compound	case	functional	remark	q_Bader of that O [e]
O_i in amorphous InGaZnO4	defect charge state -1, first coordination shell of O: 2 Ga at 1.97 and 2.06 Å, 1 In at 2.23 Å	r2SCAN	a learned potential made the glass	-1.15